Computed values

r2SCAN meta-GGA predicts that CaGeO3 [No. 167] has a mass density of 5.15 g cm⁻³, a decomposition energy ΔEd (compound minus competing phases) of 74 meV per atom and an atomisation energy per atom of 5.36 eV per atom. In experiments on CaGeO3 (perovskite, Pnma), the density is 5.17 g/cm³. the study of a defect (r2SCAN, against HSE06's band edges) predicts that the point defect H_i in ordered Mg0.5Zn0.5Te0.5Se0.5 [No. 160] has a ΔHf of the defect at EF = E_VBM + Eg/2 in its most favorable growth limit of 1.50 eV. r2SCAN+rVV10 gives Ag2Cd7S8 [P-4m2] a volume per atom of 24.1 A^3/atom. r2SCAN meta-GGA gives AgPtO2 [No. 47] a shear elastic modulus of 19 GPa and an elastic modulus of 55 GPa.